Computed values

In₅La₃Ni in P6̄2m | r2SCAN | single-crystal elastic constant C11: 95.2 GPa | single-crystal elastic constant C12: 42.5 GPa | single-crystal elastic constant C13: 42.9 GPa | single-crystal elastic constant C33: 97.3 GPa | single-crystal elastic constant C44: 52.2 GPa
C10H12Ag2N2O6S8 in P21/c | r²SCAN+rVV10 | average Bader charge of Ag: 0.64 e | average Bader charge of C: -0.23 e | average Bader charge of O: -0.56 e | average Bader charge of N: 0.87 e | average Bader charge of H: 0.08 e | average Bader charge of S: 0.21 e
Se₆Sn₅Sr in C2/m | r²SCAN+rVV10 shifted to the HSE06 gap | refractive index nb at 589 nm: 4.73 | RI at 589 nm (11° from the c axis): 4.50 | refractive index at 589 nm in a direction 31° from the a axis: 5.02
Br₂I₄K₂Th in C2/m | r²SCAN+SOC | spin splitting of the valence band: 0.00 meV | k-linear spin-splitting coefficient of the valence band: 0.00 eV Å | conduction-band spin splitting: 0.00 meV | spin-splitting coefficient αCB: 0.00 eV Å
SnNb2O6 in R3 | r2SCAN | electron effective mass m*: 22.00 mₑ
As₄Ca₃Fe₃O₁₆ in P2₁/c | r²SCAN+U | mean atomic volume: 14 Å³/atom
AcF₆Rb₂ in Immm | r2SCAN | net spin moment with SOC: 0.65 μB per formula unit
Pt₂ScZr in Amm2 | r2SCAN | Sc–Pt nearest-neighbor distance: 2.72 Å | Zr–Pt nearest-neighbor distance: 2.72 Å
Ga₄MgSn₃Sr₂ in P4̄m2 | r2SCAN | ε″ (interband, 3 eV): 19 | ε″ (interband, 5 eV): 4.5
Br₄CoLiNa in I4̄ | r²SCAN+U+rVV10 | Vzz at the Na nucleus: 0.72 ×10²¹ V/m² | Na quadrupolar asymmetry parameter ηQ: 0.00 | magnitude of e²qQ/h at the Na site: 1.81 MHz | highest Na NQR frequency: 0.903 MHz | Vzz at the Li nucleus: 0.056 ×10²¹ V/m² | Li quadrupolar asymmetry parameter ηQ: 0.00
LaIr4In6 in I-42m | r2SCAN | single-crystal elastic constant C11: 166 GPa | single-crystal elastic constant C12: 100 GPa | single-crystal elastic constant C13: 90.0 GPa | single-crystal elastic constant C33: 199 GPa | single-crystal elastic constant C44: 35.9 GPa | single-crystal elastic constant C66: 32.5 GPa
Hf₄SiSn in P4/mcc | r2SCAN | 3p orbital population per Si atom (occupied states): 3.0 | occupied Si 3p band centre relative to EF: -3.34 eV